Calculated properties

formula	space group	case	functional	ρ [g/cm^3]	E_coh [eV atom⁻¹]	total DOS at the Fermi energy [per eV per atom]
Ti4Te5	C2/m	no spin	r²SCAN+rVV10	6.45	4.41	0.719